Computed values

Within PBEsol ΔSCF on r2SCAN+rVV10 geometries, a C atom (bonded to 3 H and Al; one of 2 alike) of intact adsorbed AlMe2(OiPr) on clean Si(100)-p(2×2) surface with asymmetric dimers (adsorbed at a surface density of 0.85 × 10¹⁴ per cm²) (remark: not checked against measurements; at best metastable, as a reacted form is lower) is found to have a core-level C 1s binding-energy shift (relative to C bonded to 3 H and Al in gaseous AlMe2(OiPr)) of -1.32 eV. O vacancy with added H near the amorphous HfO2/amorphous In3GaZn2O8 interface (0.1 Å from interface 1 on the amorphous HfO2 side) was studied in r2SCAN (remark: one site in one model; shallow levels aren't counted; the passivant doesn't stay bonded at the defect; includes a wider rearrangement of the stack), where its stable charge across the gap of amorphous In3GaZn2O8 equals 3 e. A Zn atom (neighbours O at 1.88, 1.88, 2.00 and 2.30 Å; H at 1.72 Å; nearest metal In at 3.16 Å; 1.72 Å from the defect) at interstitial H (charge 0; as H on metal; nearest metals Zn at 1.7 Å, In at 1.8 Å, Zn at 2.7 Å, Ga at 3.3 Å and In at 3.4 Å) in amorphous phase of In-Ga-Zn-O with 1:1:2 cation stoichiometry was studied in r2SCAN (remark: a learned potential made the glass; the structure isn't a minimum in HSE06; the isotropic part lacks core polarization; this form is never the stable one in HSE06), where its isotropic ⁶⁷Zn hyperfine coupling equals -38.4 MHz, its principal ⁶⁷Zn hyperfine value (smallest in size) equals -21.2 MHz, its principal ⁶⁷Zn hyperfine value (middle in size) equals -41.6 MHz and its principal ⁶⁷Zn hyperfine value (largest in size) equals -52.5 MHz. the indium sulfide In3S4 in Fd-3m (r2SCAN-relaxed structure) was studied in PBEsol, where its mean Fermi velocity equals 5.99 ×10⁵ m/s. Within HSE06, an O atom (bonded to 2 Si at 1.65 to 1.66 Å with an angle of 134°; 3.3 Å from the defect's centre; 1.3 Å into the amorphous SiO2 from the Si/SiO2 interface at the channel's upper face) at a Si dangling bond (backed by three Si) (charge +1; 1.0 Å into the Si from the Si/SiO2 interface at the channel's upper face) in a stack of La-doped HfO2/SiO2/Si(001) (remark: one small model of the interface) is found to have an intrinsic-atomic-orbital (IAO) charge of O (ground state) of -0.88 e. Within r2SCAN+rVV10, the reaction [C6H13S]* + Mo(CO)6 → [C6H13S]Mo(CO)5* + CO at a full inhibitor layer of hexanethiol (bound by HexSH → C6H13S* + ½ H2; 6.1 per nm²) on W (110), bare (A = 1.48 nm² per cell) (remark: not checked against measurements; a higher saddle may lie on the way; from a constrained structure, not a true saddle; the top may be a constrained point on the way into the layer) is found to have a transition-state energy (relative to the separated reactants) of 1.84 eV. The reaction [C2H5O]* + MoOCl4 → Cl* + [C2H5O]MoOCl3 at a full inhibitor layer of ethanol (bound by EtOH + OH* → C2H5O* + H2O; 3.4 per nm²), less one molecule per cell, on a-SiO2 with an OH site density of 4.1 sites/nm² (1.45 nm² supercell, gas pressure 10 Pa) was studied in transition-state theory on rev-vdW-DF2//r2SCAN+rVV10 (remark: not checked against measurements; one patch of a glass that a learned potential made; the slab has a lower form; with estimated vibrations), where its log10 of the net rate per site in s⁻¹, ignoring competing reactions (250 °C) equals -5.9, its log10 of the net rate per site in s⁻¹, ignoring competing reactions (400 °C) equals -4.9 and its log10 of the net rate per site in s⁻¹, ignoring competing reactions (550 °C) equals -4.2. The reaction Hf(NMe2)4 → C8H23HfN4* + H* (by C-H scission; Hf(NMe2)4 = tetrakis(dimethylamido)hafnium) at a full inhibitor layer of bis(dimethylamino)dimethylsilane (bound by SiMe2(NMe2)2 → SiC4H12N* + C2H6N*; 1.3 per nm²) on bare C54-TiSi2(001) (1.57 nm² cell) was studied in r2SCAN+rVV10 (remark: not checked against measurements; a product has no bond to the surface, and might desorb; the slab has a lower form), where its reaction energy (from the separated reactants to the adsorbed products) equals 0.74 eV. Within scalar-relativistic Hartree-Fock, an isolated neutral F–Ta atom pair (pair energy minus the sum of the isolated-atom energies, lowest state found) (remark: not checked against measurements) is found to have an interaction energy (0.2 Å apart) of 10257.1 eV, an interaction energy (0.25 Å apart) of 6282.7 eV, an interaction energy (0.3 Å apart) of 4065.1 eV, an interaction energy (0.35 Å apart) of 2698.4 eV, an interaction energy (0.4 Å apart) of 1852.4 eV and an interaction energy (0.45 Å apart) of 1313.9 eV. Within r2SCAN+rVV10, the reaction MoO2Cl2 → MoO2Cl* + Cl* at a full inhibitor layer of butanoic acid (bound by nPrCOOH → C4H7O* + O* + ½ H2; 3.9 per nm²), less one molecule per cell, on Mo (110), bare (A = 1.54 nm² per cell) (remark: not checked against measurements) is found to have a reaction energy (from the separated reactants to the adsorbed products) of -2.38 eV. Within optB88-vdW//rev-vdW-DF2, the reaction Rh(cyclo[CH2CH2CHCHCH2CHCHCH])(acac)* → Rh(acac)* + cyclo[CH2CH2CHCHCH2CHCHCH]* on Rh(111) (acac: acetylacetonate) (remark: the same calculation in rev-vdW-DF2 missed its lab check; the path may rise further; only an estimate, as no saddle converged) is found to have an activation barrier from the adsorbed reactant of 1.57 eV. Within scalar-relativistic r2SCAN, an isolated neutral Ca–Tc atom pair (lowest electronic state identified) is found to have an energy of the next electron configuration found above the lowest (1.6 Å apart) of 0.86 eV, an energy of the next electron configuration found above the lowest (1.8 Å apart) of 0.16 eV, an energy of the next electron configuration found above the lowest (2 Å apart) of 0.83 eV and an energy of the next electron configuration found above the lowest (2.2 Å apart) of 0.54 eV. Within PBEsol on r2SCAN+rVV10 geometries, a free-standing (100)-oriented anatase TiO2 film (I41/amd, 8 cation layers thick) (double-sided adsorption, 2 NH3 per side per (2×1) cell of 72 Å²) (remark: not checked against measurements; these methods wrongly put other TiO2 phases below rutile) is found to have an energy relative to the bulk rutile (P42/mnm) phase and free NH3 at 0 K of 40.5 meV per cation and an energy of the crystal that it was cut from relative to the bulk rutile (P42/mnm) phase of -63.4 meV per cation. the vapor-phase reaction of the amidinate Rh(Me-amd)(CO)2 with NH3 yielding RhH(Me-amd)(NH2)(CO)2 (Me-amd: N,N'-dimethylacetamidinate) was studied in transition-state theory with Eckart tunneling on PBE0-D3(BJ)//ωB97X-D3(BJ) (remark: the same calculation in ωB97M-V missed its lab check on rates; may be far slower at low pressure), where its log10 of the rate constant in cm³ molecule⁻¹ s⁻¹ (100 °C, high-pressure limit) equals -37.7, its log10 of the rate constant in cm³ molecule⁻¹ s⁻¹ (200 °C, high-pressure limit) equals -32.7, its log10 of the rate constant in cm³ molecule⁻¹ s⁻¹ (300 °C, high-pressure limit) equals -29.3 and its log10 of the rate constant in cm³ molecule⁻¹ s⁻¹ (400 °C, high-pressure limit) equals -26.9. Within r2SCAN+rVV10, Pca2₁ HfO2 with 6.25% Er on cation sites, compensated by vacancies on 1.56% of O sites (ε_biax = 0%, (001) film, one Hf30Er2O63 SQS, monodomain, axes: 1 long, 3 along P (P = 0 in fluorite)) (remark: not checked against measurements) is found to have an elastic constant C11 of 391 GPa, an elastic constant C22 of 399 GPa, an elastic constant C33 of 394 GPa, an elastic constant C23 of 131 GPa, an elastic constant C13 of 120 GPa and an elastic constant C12 of 154 GPa. Within scalar-relativistic r2SCAN, an isolated neutral Ta–Tl atom pair (pair energy minus the sum of the isolated-atom energies, lowest state found) (remark: not checked against measurements) is found to have an interaction energy (1 Å apart) of 332.4 eV and an interaction energy (1.1 Å apart) of 211.5 eV. the gas-phase dissociative electron attachment e⁻ + PMe2(OSiMe3) → PMe2 + OSiMe3⁻ was studied in ωB97M-V//ωB97X-D3(BJ) (remark: not checked against measurements), where its thermochemical threshold energy at 0 K equals 1.44 eV. Within r2SCAN ΔSCF on r2SCAN+rVV10 geometries, a surface Ru atom (bonded to O and 9 Ru, and to Cl of the adsorbate; 1.1 Å below the adsorbate-free surface's top heavy atom; one of 2 alike) beside intact adsorbed MoCl5 on Ru(0001)-p(2×2)-O (θ = 1/4, hcp sites) (adsorbed at a surface density of 0.99 × 10¹⁴ per cm²) (remark: its lab check passed, but had no case like this; at best metastable, as a reacted form is lower) is found to have a core-level Ru 3d5/2 binding energy (from the Fermi level, calibrated to one measured line) of 280.16 eV, a core-level Ru 3d5/2 binding-energy shift (relative to the substrate's own line) of 0.16 eV, an initial-state part of the Ru 3d5/2 shift (relative to the substrate's own line) of 0.21 eV and a final-state (screening) part of the Ru 3d5/2 shift (relative to the substrate's own line) of -0.05 eV. intermetallic Zr5Pb3 in P6_3/mcm (r2SCAN-relaxed structure) was studied in r2SCAN, where its product ρλ of resistivity and mean free path (constant mean free path, along a) equals 37.8 ×10⁻¹⁶ Ω m², its product ρλ of resistivity and mean free path (constant mean free path, along c) equals 19.6 ×10⁻¹⁶ Ω m² and its product ρλ of resistivity and mean free path (constant mean free path, from the conductivity's mean over directions) equals 28.9 ×10⁻¹⁶ Ω m². Within r2SCAN, an In atom (neighbours O at 2.11, 2.12 and 2.18 Å; nearest metal Zn at 2.85 Å; 1.72 Å from the defect) with the most spin in its sphere at an O vacancy holding one H (charge 0; as H on metal; the missing O was bonded to 1 In and 2 Zn; nearest metals In at 1.7 Å, Zn at 2.2 Å, Zn at 2.5 Å, Zn at 2.6 Å and Zn at 3.1 Å) in amorphous In-Zn oxide (In:Zn = 1:5) (remark: not checked against measurements; a learned potential made the glass; this method's Ga and In couplings were 30 to 70% too small in two measured radicals; the isotropic part lacks core polarization; this form is never the stable one in HSE06) is found to have an isotropic ¹¹⁵In hyperfine coupling of 4153 MHz, a principal ¹¹⁵In hyperfine value (smallest in size) of 4053 MHz, a principal ¹¹⁵In hyperfine value (middle in size) of 4054 MHz and a principal ¹¹⁵In hyperfine value (largest in size) of 4352 MHz. Within rev-vdW-DF2, an ordered monolayer of the alkyne C10H18 (R-C≡CH → RCC* + ½ H2, R = octyl) on bare (0001)-oriented cobalt surface (molecular coverage 4.76 nm⁻², 1 per periodic cell) (remark: this kind of calculation missed its lab check; such changes were mostly too negative) is found to have a change in work function on coating of -1.36 eV. Within r2SCAN, Zn-substituted wurtzite GaN, 18.8% on cation sites, with 6.25% of N sites vacant to compensate (no applied stress, one SQS realization with cell contents Ga39Zn9N45) (remark: not checked against measurements) is found to have a lattice constant a of 3.218 Å and a lattice constant c of 5.228 Å. the gas-phase reaction Rh(Me-amd)(cod) + NH3 → Rh(NH2)(cod) + HMe-amd (Me-amd: N,N'-dimethylacetamidinato, cod: 1,5-cyclooctadiene) was studied in transition-state theory on r2SCAN-D4//PBE0-D3(BJ) (remark: not checked against measurements; the saddle lies below the separated products; the reactants first form a complex; the barrier from the reactants' complex may be much higher), where its log10 of the rate per molecule in s⁻¹ under 100 Pa of the co-reactant (200 °C) equals -5.7, its log10 of the rate per molecule in s⁻¹ under 100 Pa of the co-reactant (300 °C) equals -3.1 and its log10 of the rate per molecule in s⁻¹ under 100 Pa of the co-reactant (400 °C) equals -1.2. Within scalar-relativistic MP2, an isolated neutral Al–Se atom pair (pair energy minus the sum of the isolated-atom energies, lowest state found) (remark: not checked against measurements) is found to have an interaction energy (0.2 Å apart) of 8429.5 eV, an interaction energy (0.25 Å apart) of 5281.0 eV, an interaction energy (0.3 Å apart) of 3448.3 eV, an interaction energy (0.35 Å apart) of 2333.9 eV, an interaction energy (0.4 Å apart) of 1642.1 eV and an interaction energy (0.45 Å apart) of 1198.5 eV. Within PBEsol, Sn-doped BaTiO3 perovskite (2 Sn replacing Ti per 8 f.u.) (one quasi-random cell, stress-free, space group Cm, pseudocubic axes a ≤ b ≤ c, single domain at 0 K and fixed strain) (remark: the same calculation in r2SCAN+rVV10 missed its lab check; the cell is polar, so this may be a frozen ferroelectric's response) is found to have a lowest principal static permittivity of 25.6, a middle principal static permittivity of 43.4 and a highest principal static permittivity of 46.2. The reaction [C4H9O3P]H* + Hf(NMe2)4 → [C4H9O3P]Hf(NMe2)3* + HNMe2 (Hf(NMe2)4 = tetrakis(dimethylamido)hafnium) at a full inhibitor layer of butylphosphonic acid (bound by BuPO3H2 + OH* → PC4H10O3* + H2O; 5.4 per nm²) on amorphous Al2O3 with 7.2 OH per nm² (1.11 nm² cell, gas at 10 Pa) was studied in transition-state theory on HSE06-D3(BJ)//r2SCAN+rVV10 (remark: not checked against measurements; a chelated product may be lower; a product has no bond to the surface, and might desorb; from a constrained structure, not a true saddle; one patch of a glass that a learned potential made; other bonds change too; the reference layer relaxed to a lower form; the slab has a lower form; the top may be a constrained point on the way into the layer; with estimated vibrations), where its log10 of the reverse rate constant in s⁻¹ (250 °C) equals 0.2. Within HSE06 on r2SCAN geometries, an O atom (bonded to 1 In and 3 Ga; 3.67 Å from the defect) at interstitial H (charge -1; as a hydroxyl; nearest metals Ga at 2.4 Å, Zn at 2.5 Å, Zn at 2.9 Å, Zn at 2.9 Å and Ga at 3.1 Å) in amorphous InGaZnO4 (cooled at 3 K/ps) (remark: such values missed their lab check; a learned potential made the glass; metals trap two of the electrons, and in HSE06 such forms are almost never as stable as charge +1) is found to have a quadrupole coupling C_Q of ¹⁷O of -3.41 MHz. Within r2SCAN+rVV10, tetragonal ZrO2 in P42/nmc with non-compensating O vacancies at 3.12% of the O sites (in-plane lattice fixed to that of the (001)-oriented polar phase under 0% biaxial strain, own lowest-energy orientation, Zr32O62 supercell) (remark: this method missed its lab check) is found to have a mean static permittivity (at fixed strain) of 51.3, a static permittivity normal to the film (at fixed strain, with its fourfold axis in the film's plane) of 68.3, a lowest principal static permittivity (at fixed strain) of 18.2, a middle principal static permittivity (at fixed strain) of 66.2 and a highest principal static permittivity (at fixed strain) of 69.6. the elementary step SiBr3N(CH3)2* + * → SiBr2N(CH3)2* + Br* on tetragonal WSi2(112) with Si termination was studied in optB88-vdW//rev-vdW-DF2 (remark: not checked against measurements), where its reaction energy (each species adsorbed separately) equals -1.56 eV. Within RPBE on r2SCAN+rVV10 geometries, a hexagonal wurtzite Al0.67Sc0.33N(0001) slab between the Ta-terminated (111) surfaces of two TaN electrodes shorted together (8-cation-plane alloy slab with ordered zigzag chains of the minor cation, TaN in the NaCl structure epitaxially strained to the slab, atomically abrupt contacts, no domain walls) (remark: not checked against measurements; the electrode is strained by up to 5.4%; a band edge is near the Fermi level in r2SCAN+rVV10, so carriers may spill into the film) is found to have an out-of-plane electric field in the film (negative if it opposes the polarization) of -3.9 MV/cm. the lithium gold germanide Li2AuGe in F-43m (r2SCAN-relaxed structure) was studied in HSE06 + Boltzmann transport with a constant mean free path (remark: the same calculation in r2SCAN missed its lab check), where its apparent carrier density from the size of the mean Hall coefficient at 295 K equals 3.11 ×10²² cm⁻³ and its Hall mobility at 295 K per nm of mean free path equals 1.83 cm²/(V s). layered hexagonal (held flat) Ga0.75Sc0.25N with In on 4.17% of the cation sites (stress-free, one quasi-random Ga34Sc12In2N48 cell) was studied in r2SCAN+rVV10 (remark: not checked against measurements), where its lattice constant a equals 3.430 Å and its lattice constant c equals 4.592 Å.